a V_As defect in the vicinity of the interface between Al2O3 and the Ga-terminated (001) surface of GaAs (4.7 Å into the GaAs from interface 1, the upper cation-terminated (001) face of GaAs against Al2O3, at a site bonded to 4 Ga, Fermi level at the VBM of GaAs, against grey As) was studied in HSE06 (remark: one site in one model; the defect moves or rebonds away from this site; not checked against measurements), where its formation energy of the -2 charge state equals 5.53 eV and its formation energy of the -3 charge state equals 6.24 eV.

Within r²SCAN ΔSCF on r²SCAN+rVV10 geometries, a Br atom (no bond to the surface; accepting 5 H bonds from N) of reacted HBr (split into Br (with no bond to the surface) and H (on N)) on GaN(10-10) fully covered with Ga-NH2 and N-H groups (one NH2 per top Ga, one H per top N) (surface coverage 1.01 nm⁻²) (remark: its lab check passed, but had no case like this; other products may be lower) is found to have a BE(Br 3d5/2) relative to E_vac of the surface prior to adsorption (single-line experimental calibration) of 71.82 eV.

The reaction 1/2 N2(g) → N(surface) on aluminum (100) surface, bare before adsorption, with 3.1 × 10¹⁴ N atoms/cm² adsorbed (simulation cell with a 1.27 nm² cross-section parallel to the surface) was studied in RPBE//r²SCAN+rVV10 (remark: r2SCAN+rVV10 missed its lab check; a rebuilt layer, which a real surface needn't reach), where its integral reaction energy at this coverage, averaged from zero coverage equals -1.07 eV and its mean differential reaction energy over the coverage step from 0.8 per nm² to this coverage equals -1.27 eV.

Within r2SCAN, the 13 non-hydroxyl O atoms (those within 4 Å of the defect) at interstitial H (charge -1; as a hydroxyl; nearest metals Ga at 2.2 Å, Ga at 2.3 Å, Ga at 2.3 Å, Ga at 2.6 Å and Ga at 2.7 Å) in amorphous indium-gallium oxide (1:5 In:Ga) (remark: not checked against measurements; a learned potential made the glass; metals trap two of the electrons, and in HSE06 such forms are almost never as stable as charge +1; includes a lasting rearrangement of the glass; without the cell's charged background, about 0.2 eV higher per unit of positive charge) is found to have a mean O 1s binding energy shift in the initial-state approximation, relative to the same atoms without the defect of -0.03 eV.